| compound | symmetry | system | method | remark | result |
|---|---|---|---|---|---|
| MnFe | P-6m2 | Al substituting for Fe, 1 in 18 | GGA-PBEsol | - | density of states within about 0.4 eV of the Fermi level 1.186 states/eV per atom |
| ZrV4IrGa2 | I4/mmm, tetragonal | - | HSEsol | - | calculated band gap 0.00 eV |
| ZrTaIr2 | P4/mmm | (110) surface, 10.5 Å film | r2SCAN+SOC | - | surface energy 2.44 J/m² |
| Ca3Sc2HfAs6 | C2/m, monoclinic | - | HISS | - | calculated band gap 0.00 eV |
| NbWMo14 | P4/mmm, tetragonal | H_i[0], supercell size: 32 atoms, reference: pure elements | WC | doubtful: it includes the strain energy of another functional's geometry | defect formation energy 0.30 eV |
| TlHgInCl6 | P312, trigonal | Li_i[0], supercell size: 27 atoms, reference: pure elements | GGA-PBEsol | - | defect formation energy -1.26 eV |
| GaAl3N3Sb | P3m1, trigonal | 2D sheet, 1 ML | HSE | doubtful: it includes the strain energy of another functional's geometry | energy of formation -0.93 eV per atom |
| Ta5Ga2Si | Fmmm, orthorhombic | Ga_Si[0], 32-site supercell | BEEF-vdW | - | density of states within about 0.4 eV of the Fermi level 0.450 states/eV per atom |